Computed values

titanium diboride in P6/mmm, #191, Ir diffusion via vacancies, on Ti's site, paired with a vacancy of Ti by optB86b-vdW on r2SCAN geometries (remark: not checked against measurements; may not be converged with the cell's size) -> binding energy of the solute–vacancy pair (positive values mean binding) 0.87 eV
Ba-substituted perovskite SrTiO₃ (4 Ba on Sr sites per 8 formula units), one quasi-random cell, (111) film at 0% biaxial strain, space group Cc, pseudocubic axes a ≤ b ≤ c, single domain at 0 K and fixed strain by LDA (remark: the same calculation in r2SCAN+rVV10 missed its lab check; for one orientation of the dopants; the cell is polar, so this may be a frozen ferroelectric's response; omits the quantum motion that keeps real SrTiO3 non-polar) -> average static permittivity ⟨ε_s⟩ 232, through-thickness static relative permittivity 267, static dielectric constant ε_0 in the a direction 219, ε_b(0) 239, ε_c(0) 239
V(H₂PO₄)(H₂O)₅²⁺ (aq), octahedral, triplet, ligand bound by 1 phosphoryl O, protonated at phosphoryl O ×2; ligand, in any protonation state: phosphate by B3LYP-D4/C-PCM with 12 explicit outer waters -> average bond distance between V and the phosphoryl O of the ligand 1.945 Å, average vanadium–water bond length 2.042 Å, number of H-bonds donated to outer-shell waters 9, number of H-bonds accepted by the solute from the outer waters 3
Mo₃Al in Pm3̄n, #223, Ti_Mo defect by r2SCAN -> QTAIM atomic charge q(Ti) 1.14 e, Ti site moment, m(Ti) 0 μB, relaxation volume 0.7 Å³, shortest titanium-molybdenum distance 2.47 Å, shortest titanium-aluminum distance 2.76 Å
the aqueous cleavage of the Si-N bond of Si(NH2)3-N(SiH3)2 (a cluster model of silicon nitride) by NH2O⁻, 3 further explicit waters, etchant at 1 mol/L, associative path by B3LYP-D4/C-PCM (remark: this method missed its lab check; ωB97M-V's Si-N barriers are far below those from measured etch rates) -> Gibbs free energy increase at 25 °C between the two points that define the ωB97M-V barrier 71.6 kJ mol⁻¹
Pd at the Σ13 symmetric tilt grain boundary of bcc Mo with boundary plane (431) and tilt axis [1̄11], most stable site, one solute atom per 1.01 nm² by r2SCAN -> nearest Mo neighbor distance of the Pd solute 2.52 Å, Bader charge of solute Pd -1.04 e, Voronoi volume of the Pd solute 15.9 Å³
amorphous In-Zn oxide (In:Zn = 1:1), O atom (bonded to 1 In and 3 Zn; 2.77 Å from the defect) at interstitial H (charge -1; as H on metal; nearest metals Zn at 1.7 Å, Zn at 1.8 Å, Zn at 2.8 Å, Zn at 3.1 Å and In at 3.5 Å) by LAK on r2SCAN geometries (remark: such values missed their lab check; a learned potential made the glass; usually not the lowest form at this charge) -> nuclear quadrupole coupling constant C_Q of ¹⁷O -1.81 MHz
10-cation-layer α-Ga₂O₃(101̄0) slab (corundum, R3̄c) in vacuum, indexed on a 5.0 × 5.0 × 13.4 Å cell, bare by r2SCAN+rVV10 (remark: not checked against measurements) -> mean d(M–O_2c) at the surface 1.82 Å, average Bader charge of surface O_2c -1.23 e, mean d(M–O_3c) at the surface 1.96 Å, average Bader charge of surface O_3c -1.23 e, mean d(M–O_4c) at the surface 1.96 Å, average Bader charge of surface O_4c -1.33 e
amorphous In-Ga oxide (In:Ga = 1:1), O atom (neighbours Ga at 1.85 Å (which has 4 O), Ga at 1.88 Å (5 O), In at 2.21 Å (5 O); 3.9 Å from the defect) at an O vacancy (charge +2; the missing O was bonded to 2 In and 1 Ga; nearest metals In at 2.1 Å, In at 2.7 Å, Ga at 3.0 Å, Ga at 3.0 Å and Ga at 3.2 Å) by r2SCAN with half a core hole (remark: such values missed their lab check; a learned potential made the glass; includes a lasting rearrangement of the glass) -> change in oxygen K-edge X-ray absorption onset energy from that of the same atom without the defect 0.22 eV, O K-edge absorption centroid shift relative to the same atom without the defect 0.40 eV
corundum (alumina), Hf_Al-Zr_Al, charge -2, atom: O with 2 Al at 1.73 to 1.78 Å, 1 Hf at 2.11 Å and 1 Zr at 2.13 Å, 2.1 Å from the defect by PBEsol ΔSCF on r2SCAN geometries (remark: such values missed their lab check) -> ΔE_B(O 1s) relative to the perfect crystal -1.74 eV
CH₃-terminated Si(111), one impact of a neutral 50 eV Ar atom, incident along the normal, on a line that passes 1.03 Å from H 2.3 Å above the top and 1.30 Å from H 2.3 Å above the top, slab at 0 K, at the moment of the greatest force on the projectile by PBEsol on r2SCAN geometries (remark: not checked against measurements; one trajectory, not a mean) -> potential energy change ΔE_pot from the resting slab and far-off projectile 26.28 eV
the aqueous cleavage of the Ge-O bond of Ge(OH)3-OGe(OH)3 (a cluster model of GeO2) by H3PO4, 2 further explicit waters, etchant at 1 mol/L, associative path by ωB97M-V/SMD//B3LYP-D4 (remark: this method missed its lab check) -> ΔE‡_elec(gas) contribution to ΔG‡ (25 °C) -127.0 kJ mol⁻¹, continuum solvation contribution to ΔG‡ at 25 °C 94.9 kJ mol⁻¹, contribution of the zero-point energy change to the free energy of activation at 25 °C 3.5 kJ mol⁻¹, thermal enthalpy term ΔH‡_therm of the Gibbs energy of activation at 25 °C -6.0 kJ mol⁻¹, entropic barrier −TΔS‡ at 25 °C 69.6 kJ mol⁻¹
free-standing ZrO₂ slab (parent phase: polar orthorhombic Pca21, orientation: (010), cation layers: 6), polar axis c, 2×1 cell, bare, doped with 2 Al for Zr and 1 O vacancy per 54 Å² cell, dopants in the outermost cation layer by LDA on r2SCAN+rVV10 geometries (remark: not checked against measurements) -> Al solution energy referenced to α-Al2O3 and m-ZrO₂ 0.321 eV per Al, change in vacuum-level offset upon doping (face nearer the dopants minus far face) -0.52 eV
amorphous Ga₂O₃ with one added Ni atom, charge +3, Fermi level at mid-gap, mean over cells' lowest sites by PBEsol on r2SCAN geometries (remark: not checked against measurements; a learned potential made the glass) -> heat of solution relative to bulk Ni 0.36 eV, E_sol vs. isolated Ni atom -5.10 eV
Al₂O₃-on-Al₀.₂₅Ga₀.₇₅N heterostructure with (0001) substrate orientation, Ga atom (bonded to 1 O at 1.85 Å and 2 N at 1.89 Å; 2.3 Å from the defect's centre; 0.8 Å into the Al0.25Ga0.75N from the interface at the Ga face (0001) of Al0.25Ga0.75N) at an N vacancy with added F (charge +2; 1.4 Å into the Al0.25Ga0.75N from the interface at the Ga face (0001) of Al0.25Ga0.75N) in a stack by HSE06 ΔSCF (remark: atoms' shifts narrowly missed their lab check; one small model of the interface; the glass has partly ordered) -> ΔBE (Ga 2p, same atom, with defect minus without) 1.74 eV
amorphous-phase InGaZnO₄, Zn atom (bonded to 4 O; 3.03 Å from the defect) at an O vacancy holding one H (charge -1; as H on metal; the missing O was bonded to 3 In and 1 Zn; nearest metals In at 2.1 Å, In at 2.1 Å, In at 2.4 Å, Zn at 2.4 Å and Zn at 3.0 Å) by r2SCAN (remark: not checked against measurements; a learned potential made the glass; it may ionize in a larger cell; metals trap two of the electrons, and in HSE06 such forms are almost never as stable as charge +1; without the cell's charged background, about 0.2 eV higher per unit of positive charge; with the core hole its sign may differ) -> Zn 1s BE shift (initial state only) vs. mean Zn BE of the defect-free film 0.23 eV, initial-state Zn 1s core-level binding energy shift relative to the same atom in the defect-free structure 0.08 eV